Simulation summary

FeAlSi (I4mm), neutral Al vacancy, 27-atom cell | HSE12s | DOS near E$_F$ (about ±0.4 eV): 0.196 states/eV per atom | spin polarisation in the vicinity of the Fermi level: 6.40 % | total spin magnetic moment of the cell: 14.24 Bohr magnetons | largest single-site spin moment (m$_{max}$): 2.446 Bohr magnetons
SrAs2O6 (P63/mcm), (10-11) surface, 3.9 Å film | DFT (PBEsol) | EA: 4.32 eV
Ni$_8$Ru (I4/mmm), neutral antisite ruthenium on the nickel sublattice (next to 11 Ni and 1 Ru), 27-atom cell, Ni-rich | SCAN+rVV10 (remark: doubtful: it includes the strain energy of another functional's geometry) | E$_{form}$: 0.07 eV
TiPdZnAl (F-43m), neutral Ti-on-Pd antisite, 32-atom cell | r2SCAN meta-GGA | average outward relaxation of the first-neighbor shell around the defect: 0.029 Å | displacement d$_{max}$ of the most displaced host atom: 0.084 Å
GeRhSc$_2$Si (C2/m) | DFT (PBEsol) | DOS near E$_F$ (about ±0.4 eV): 0.575 states/eV per atom
NbTiZn$_4$ (F-43m) | rVV10 | DOS near E$_F$ (about ±0.4 eV): 0.983 states/eV per atom
CoCuNiSi (F-43m), gold-for-cobalt substitution, 1 in 8 | HISS | DOS near E$_F$ (about ±0.4 eV): 0.264 states/eV per atom | spin polarisation in the vicinity of the Fermi level: -12.48 % | largest single-site spin moment (m$_{max}$): 1.836 Bohr magnetons
ordered CdS$_{0.6}$Te$_{0.4}$ (Cm) | r2SCAN+rVV10 | calculated largest gap near E$_F$: 0.647 eV | calculated energy of the lowest unoccupied state relative to the highest occupied state: 0.647 eV [lab value: CdS0.6Te0.4 (alloy): optical gap = 1.54 eV (film, direct allowed transition, Tauc plot)]
ordered Cd$_{0.5}$Zn$_{0.5}$In$_2$O$_4$ (C2/m), neutral zinc self-interstitial, 28-atom cell, from the pure elements | HSE06 hybrid DFT (remark: doubtful: it includes the strain energy of another functional's geometry) | E$_{form}$: 2.53 eV
BiHSrZn(11-20) slab (P3m1), 11.2 Å film | HSE12 | calculated smallest direct gap: 1.938 eV
PtSe$_4$Te, neutral antisite platinum on the selenium sublattice (next to 2 Pt and 1 Te) in a sheet, 36-atom cell | HSEsol | calculated largest gap near E$_F$: 0.880 eV | calculated energy of the lowest unoccupied state relative to the highest occupied state: 0.880 eV
Bi$_2$BrS$_4$Sc (C2/m), neutral antisite sulfur on the bismuth sublattice, 48-atom cell, from the pure elements | DFT (PBEsol) (remark: doubtful: it relaxed to a cell whose proportions differ from the given one's by over 8%) | E$_{form}$: 2.69 eV
Al$_3$CuNi$_3$ (R3m) | r2SCAN-L | DOS near E$_F$ (about ±0.2 eV): 0.916 states/eV per atom
La2Ir3PdAl4 (P-4m2), Pt substituting for Pd, 1 in 4 | HSE06 hybrid DFT | substitution energy: -0.60 eV
BeCl$_3$Rb (Cmc2$_1$) | LAK | calculated largest gap near E$_F$: 5.949 eV | calculated energy of the lowest unoccupied state relative to the highest occupied state: 5.949 eV
Au$_8$Rh(001) slab (I4/mmm), 4.1 Å film | HSE06 hybrid DFT | work function φ: 5.31 eV